DFT results

GaIn₂ScN₄ (P3m1, no. 156)
functional: HSE06
calculated band gap: 1.81 eV

SrRbClI₂ (P4/mmm, no. 123), at 4 GPa
functional: PBE
lattice constant a: 6.119 Å
lattice constant c: 5.344 Å
density: 3.837 g/cm³
mean distance to the nearest neighbour: 3.105 Å
mean distance from the Sr site to its 2 nearest neighbours: 2.672 Å

indium monophosphide, -3% uniaxial strain along [110], other dimensions held
functional: PBE
mean distance to the nearest neighbour: 2.547 Å
shortest distance from In to its first shell of neighbours: 2.547 Å
longest distance from In to its first shell of neighbours: 2.563 Å

SiC (P63/mmc)
functional: r2SCAN+D4
density of states within about 0.2 eV of the Fermi level: 0.074 states/eV per atom

Ti3O (P312)
functional: MACE-MPA-0 (machine-learned potential)
formation energy: -1.46 eV per atom

LiMg₂Ge (F4̄3m, no. 216)
functional: r2SCAN
volume: 18.5 Å³ per atom

PtIrW₂ (Pmm2, no. 25)
functional: PBEsol
density of states within about 0.2 eV of the Fermi level: 0.497 states/eV per atom
mean Fermi velocity: 5.125 10⁵ m/s

Fe₃MoLi₄P₄ (Amm2, no. 38)
functional: r2SCAN
remark: doubtful
magnetic moment: 0.23 μB per atom

Th₃Si₂ (P4/mbm, no. 127), on the lattice of Th3Ge2
functional: r2SCAN+SOC
density of states within about 0.2 eV of the Fermi level: 0.783 states/eV per atom

SrHgO2 (Pnma)
functional: PBEsol
calculated smallest direct gap: 0.475 eV

tungsten(IV) sulfide (P6₃/mmc, no. 194), +2% biaxial strain in the (0001) plane
functional: PBE+D3(BJ)
lattice constant a: 3.217 Å
lattice constant c: 12.06 Å
density: 7.615 g/cm³
mean distance to the nearest neighbour: 2.421 Å
shortest distance from S to its first shell of neighbours: 2.421 Å
longest distance from S to its first shell of neighbours: 2.421 Å
measured: unstrained WS2 (C7, P63/mmc): density = 7.5 g/cm³; unstrained WS2 (tungstenite, P63/mmc): a = 3.18 Å

Co₂Fe₂N (P4/mmm, no. 123)
functional: PBE
volume: 10.5 Å³ per atom

GeBiSbS₄ (I4̄m2, no. 119)
functional: PBE
volume: 24.4 Å³ per atom

PbCdSeTe (R3m), -1.5% biaxial strain in the (0001) plane
functional: PET-MAD-S 1.6 (machine-learned potential)
volume: 28.3 Å³ per atom

Hg₂SrTl (Fm3̄m, no. 225)
functional: PBE+rVV10L
density of states within about 0.2 eV of the Fermi level: 0.545 states/eV per atom
mean Fermi velocity: 8.397 10⁵ m/s

AgGaS2 (I-42d), on the lattice of AgGaSe2
functional: r2SCAN
mean distance to the nearest neighbour: 2.457 Å
mean distance from the S site to its 4 nearest neighbours: 2.542 Å